Simulation summary

Th₂Ge (I4/mcm), (110) face | r2SCAN (remark: on the second side of (110), next to Th) | r2SCAN final-state (FS) energy of H₂O split into neighbouring adsorbates: -2.49 eV
rock-salt zirconium nitride, (100) face | r2SCAN (remark: on (100), O next to Zr, H to N) | r2SCAN final-state (FS) energy of H₂O split into neighbouring adsorbates: -0.83 eV
Nb₂Mo (I4/mmm), (110) face | r2SCAN (remark: on (110), next to Mo and Nb) | r2SCAN final-state (FS) energy of H₂O split into neighbouring adsorbates: -2.71 eV
Sc₂Co₃Ru (P6₃/mmc), (0001) face | r2SCAN (remark: on (0001), next to Ru and Sc) | r2SCAN final-state (FS) energy of H₂O split into neighbouring adsorbates: -2.66 eV
Mn₃CoB₄ (Pm), (012) face | r2SCAN (remark: on the MnB side of (012), O next to Mn, H to B) | r2SCAN final-state (FS) energy of H₂O split into neighbouring adsorbates: -0.29 eV
Zr₃N₂ (R3̄m), (0001) face | r2SCAN (remark: on (0001), next to Zr) | r2SCAN final-state (FS) energy of H₂O split into neighbouring adsorbates: -4.03 eV
ZrTa₂N (P4/nmm), (001) face | r2SCAN (remark: on (001), O next to Zr, H to N) | r2SCAN final-state (FS) energy of H₂O split into neighbouring adsorbates: -1.01 eV
Ti₅TaN₆ (C2/m), (131) face | r2SCAN (remark: on (131), O next to Ta, H to N) | r2SCAN final-state (FS) energy of H₂O split into neighbouring adsorbates: -0.89 eV